First-principles data

Within HSE, a neutral vacancy on the O sublattice (VO) (site 4 of 5) in YAgW<sub>2</sub>O<sub>8</sub> (C2/m) (24-atom cell) is found to have a calculated largest energy gap near the Fermi level of 1.907 eV, a calculated electronic gap between occupied and empty levels of 1.726 eV, a net μ<sub>spin</sub> per cell of 2 Bohr magnetons and a max. atomic spin moment m<sub>s</sub> of 1.221 Bohr magnetons.
A Mo dopant on a Ti site (MoTi) in TiTa<sub>5</sub> (P2<sub>1</sub>/m) (1 in 4) was studied in GGA-PBEsol, where its density of electronic states g(E) within roughly 0.4 eV on either side of the Fermi level equals 1.350 states/eV per atom.
NbRhCoGa (F-43m) was studied in GGA-PBEsol, where its lattice parameter along the a axis equals 6.053 angstrom, its density equals 9.716 g/cm^3, its average nearest-neighbour interatomic distance equals 2.621 angstrom and its minimum nearest-neighbour distance equals 2.621 angstrom.
Within GGA-PBEsol, W substituting for Hf in ScHf2Pt9 (P4/mmm) (1 in 8) is found to have a density of electronic states g(E) within roughly 0.4 eV on either side of the Fermi level of 0.312 states/eV per atom.
A Ge dopant on a Ga site (GeGa) in Fr<sub>2</sub>RbGaF<sub>6</sub> (Fm-3m) (1 in 4) was studied in GGA-PBEsol (remark: doubtful: the cell isn't fully relaxed), where its net μ<sub>spin</sub> per cell equals 0.753 Bohr magnetons and its max. atomic spin moment m<sub>s</sub> equals 0.214 Bohr magnetons.
Within r²SCAN, a (100)-oriented surface of HfZr<sub>2</sub>N (Immm) (9.9 Å film) is found to have an E<sub>vac</sub> − E<sub>F</sub> of 2.81 eV.
Within HSE, Rb4PtAs2 (R-3m) is found to have a density of electronic states g(E) within roughly 0.4 eV on either side of the Fermi level of 0.635 states/eV per atom.
Rb<sub>2</sub>LiMnH<sub>6</sub> (P-3m1) was studied in HSE, where its max. atomic spin moment m<sub>s</sub> equals 1.764 Bohr magnetons.
A neutral vacancy on the Sr sublattice (VSr) in SrZrN<sub>2</sub> (R-3m) (52-atom cell) was studied in mTASK, where its calculated largest energy gap near the Fermi level equals 1.689 eV and its calculated electronic gap between occupied and empty levels equals 0.000 eV.
A (100)-oriented surface of SrAg<sub>2</sub>SbAs (P4/nmm) (6.9 Å film) was studied in HISS (remark: doubtful), where its density of electronic states g(E) within roughly 0.2 eV on either side of the Fermi level equals 0.323 states/eV per atom.
Within r2SCAN+D3(BJ), ZrSnS<sub>4</sub> (Cm) is found to have a calculated bandgap energy of 0.44 eV.
Within r²SCAN, a neutral P-on-Al antisite (PAl) (next to 4 P) in In<sub>4</sub>Al<sub>3</sub>P<sub>4</sub>As<sub>3</sub> (P1) (28-atom cell, from the pure elements) is found to have an energy of formation of 3.30 eV.
A neutral Si-on-V antisite in TaVSi (P-62m) (27-atom cell) was studied in r²SCAN, where its average outward relaxation of the first-neighbor shell around the defect equals -0.010 angstrom and its maximum host-atom displacement equals 0.087 angstrom.
Sc<sub>4</sub>CSe<sub>3</sub> (I4/mmm) was studied in r2SCAN+rVV10, where its ΔH<sub>f</sub> equals -1.57 eV/atom.
Within HSE, Ta<sub>4</sub>Nb<sub>2</sub>MoWCo<sub>4</sub> (Amm2) is found to have a density of electronic states g(E) within roughly 0.4 eV on either side of the Fermi level of 0.625 states/eV per atom and a formation energy referenced to the Fmm2 phases of Ta<sub>2</sub>NbMoCo<sub>2</sub> and Ta<sub>2</sub>NbWCo<sub>2</sub> of -0.358 meV/atom.
Within r2SCAN+rVV10, a sheet of Ni3GeTe2 (P63/mmc) (1 layer) is found to have a density of electronic states g(E) within roughly 0.2 eV on either side of the Fermi level of 0.540 states/eV per atom.
Sc6NiGa5 (Cmmm) was studied in GGA-PBEsol, where its lowest zone-center optical phonon frequency (negative if imaginary) equals -72.07 cm^-1.
Ni2AuIn2 (P4/mbm) was studied in HSE (remark: doubtful: it includes the strain energy of another functional's geometry), where its ΔH<sub>f</sub> equals -0.18 eV/atom.
A (110)-oriented surface of CdHg<sub>2</sub>Se<sub>2</sub>Te (Cmc2<sub>1</sub>) (19.8 Å film) was studied in PBEsol+D3(BJ), where its conduction band minimum below the vacuum level equals 4.89 eV.
Within GGA-PBEsol, LaYNi<sub>7</sub> (R3m) is found to have a calculated bandgap energy of 0.00 eV.
YRhPO (P4/nmm) was studied in r2SCAN+rVV10, where its density of electronic states g(E) within roughly 0.2 eV on either side of the Fermi level equals 0.483 states/eV per atom.
A neutral vacancy on the Ir sublattice (VIr) in IrInO<sub>4</sub> (I4<sub>1</sub>md) (24-atom cell) was studied in r²SCAN, where its average outward relaxation of the first-neighbor shell around the defect equals 0.082 angstrom and its maximum host-atom displacement equals 0.811 angstrom.
Within HSE, Ga<sub>6</sub>NP<sub>3</sub>As<sub>2</sub> (P1) is found to have a calculated electronic gap between occupied and empty levels of 0.071 eV.
Within HSE, an O dopant on a Cl site (OCl) in Ba<sub>2</sub>NCl (R-3m) (14.3% O) (remark: doubtful: differences from other cells or methods may come from unequal k-meshes, smearings or other settings) is found to have a max. atomic spin moment m<sub>s</sub> of 0.466 Bohr magnetons.